[DD-r2SCANH] Au1 K1 O2 (space group Cmcm): calculated smallest direct gap = 4.861 eV